- FeHf₅Sb₂ in No. 15, Fe-site Zn (ZnFe), 1 in 4: r2SCAN density of states within about 0.4 eV of the Fermi energy 0.820 states/eV per atom
- Al₂In₃N₃P₂ in No. 8, In-site Pb (PbIn) (site 2 of 3), 1 in 9: SG4 (remark: doubtful: it includes the strain energy of another functional's geometry) energy of substitution 1.7 eV
- In₂ScRbCl₆ in No. 146: RS-DDH calculated maximum gap around the Fermi energy 4.894 eV, calculated HOMO-LUMO energy gap ΔEHL 4.894 eV
- Al₂AgV in No. 123, neutral Al-on-Ag antisite defect (Al_Ag), 32-atom cell, from the pure elements: r²SCAN+D3(BJ)-ATM defect formation energy 0.8 eV
- Ba₄O₃ in No. 215: evGW0@r²SCAN calculated maximum gap around the Fermi energy 0.779 eV, calculated HOMO-LUMO energy gap ΔEHL 0.334 eV
- Na3AgAu2C6 in C2/m: rev-vdW-DF2 calculated energy band gap 1.2 eV
- Rh₂YAs₂ in No. 129: OFR2 (remark: doubtful: it includes the strain energy of another functional's geometry) enthalpy of formation -0.9 eV atom⁻¹
- Cu₂La₂CaO₆ in No. 139: r²SCAN+D3(BJ) density of states within about 0.4 eV of the Fermi energy 0.146 states/eV per atom